At the rev-vdW-DF2 on r2SCAN+rVV10 geometries level, the reaction Si-CH3 + HBr → Si-Br + CH4 of one molecule with one Si-CH3 bond in organosilicate glass (SiCOH) with two methyl groups to three Si (modelled as Si27C18O45H54) (mean over 3 typical bonds) (remark: the same calculation in r2SCAN+rVV10 missed its lab check on reaction energies; the glass is a bond-switching model) shows a reaction energy (from the free gas and the empty glass, with the by-product removed to the gas, negative if favourable) of -0.90 eV. At the LAK on r2SCAN geometries level, an O atom (bonded to 2 In, 1 Ga and 1 Zn; 3.90 Å from the defect) at an O vacancy holding two H (charge 0; as two H on metals; the missing O was bonded to 3 In; nearest metals In at 1.9 Å, In at 2.2 Å, In at 2.3 Å, Zn at 2.9 Å and Zn at 3.2 Å) in amorphous In-Ga-Zn oxide (In:Ga:Zn = 4:2:3) (remark: such values missed their lab check; a learned potential made the glass) shows a quadrupole coupling C_Q of ¹⁷O of -2.90 MHz.